{"compound": "W2AlN", "space_group": "P63/mmc", "system": "(10-10) surface, 9.8 Å film", "method": "r²SCAN", "N(E) within ~0.2 eV of E_F [states/eV per atom]": 0.504}
{"compound": "AlIn4P5(100) surface", "space_group": "Imm2", "system": "6.2 Å thick layer", "method": "GGA-PBE", "average nearest-neighbor distance ⟨d_NN⟩ [angstrom]": 2.483, "slab thickness d between the centres of the outermost atoms [angstrom]": 4.692, "shortest interatomic distance [angstrom]": 2.337}